## cubic AlNi (Pm-3m), step along [1-11] on the (110) surface, unreconstructed, one layer high
RPBE on rescaled PBEsol geometries results
remark: the same calculation in r2SCAN+rVV10 missed its lab check
step energy ratio β/β_[001] (per unit length): 1.09
isolated-step energy per unit length (extrapolated from terrace widths of 5.8 to 12.9 Å): 112.6 meV/Å